DFT results

Within PET-OMAD-S (machine-learned potential), KC2N2Br (C2/m) is found to have a mean atomic volume of 25.2 A^3/atom.

Within rev-vdW-DF2, Cd2Al2Ba (I4/mmm) is found to have a DOS near EF (about ±0.2 eV) of 0.433 states/eV per atom.

ZnCuPd2 (C2/m) was studied in AM05, where its DOS near EF (about ±0.2 eV) equals 0.433 states/eV per atom and its average Fermi velocity equals 6.740 10⁵ m/s.

Within MACE-MPA-0 (machine-learned potential), In2AgAuCu (P3m1) is found to have a B0 of 69 GPa.

GaHg2AuS4 (I-42m) was studied in r2SCAN+D3(BJ)+SOC, where its E_form equals -0.39 eV per atom.

PbGe4SiN8 (R3m) was studied in DFT (r2SCAN), where its minimum optical phonon frequency ω_min at the Γ point (imaginary modes negative) equals 86.09 cm-1, its Tr(κL)/3 at room temperature equals 12.26 W m⁻¹ K⁻¹, its κph(300 K) perpendicular to the c axis equals 11.14 W m⁻¹ K⁻¹, its phonon thermal conductivity along the c-axis at room temperature equals 14.49 W m⁻¹ K⁻¹ and its average κL at room temperature (isotopically pure) equals 12.47 W m⁻¹ K⁻¹.

Within DFT (LDA), NbAu3Te4 (P-43m) is found to have a mean atomic volume of 28.6 A^3/atom.

Within B1WC, B3PAsSb (Imm2) (at 9 GPa) is found to have a computed bandgap of 1.28 eV.